First-principles data

* Ca3SnI8 in P3m1: optB88-vdW average electron effective mass 0.46 m₀
* Sn2SSe3 in P-3m1, (0001)-plane biaxial strain: +0.5%: PBE+D3 average electron effective mass 0.32 m₀
* Se5O in C2: PBE+rVV10L average electron effective mass 0.38 m₀
* Ga2AlP3 in Cmc2_1, (100)-plane biaxial strain: +1.6%: revPBE (remark: doubtful) average electron effective mass 0.36 m₀
* Pb3S2Se in P3m1: GGA-PBE average electron effective mass 0.43 m₀
* spinel cadmium gallate: LDA average electron effective mass 0.17 m₀
* Cu2InAlTe4 in I-4, uniaxially strained by -1.2% along [110]: LDA average electron effective mass 0.05 m₀
* Ge6SiO8 in P6_3mc: GGA-PBEsol (remark: doubtful) average electron effective mass 0.60 m₀
* Cs3FBr2 in P-6m2: r²SCAN average electron effective mass 0.43 m₀
* potassium hexabromotellurate (K2TeBr6) in Fm-3m, at 2 gigapascals: GGA-PBE average electron effective mass 0.33 m₀
* W2MoS5Se in Cm, uniaxially strained by -2% along [010]: PBE+D3(BJ) (remark: doubtful) average electron effective mass 0.53 m₀
* B2Al5As5Sb2 in R3m: LDA average electron effective mass 0.38 m₀
* NaKGeF6 in F-43m: GGA-PBEsol average electron effective mass 0.66 m₀
* Mo4S7Se in P3m1: optB88-vdW average electron effective mass 0.65 m₀
* Bi2Sb2SeTe5, 2D slab: GGA-PBE average electron effective mass 0.10 m₀
* AgSbCl4 in C2/m, (100)-plane biaxial strain: +1%: vdW-DF-cx (remark: doubtful) average electron effective mass 0.81 m₀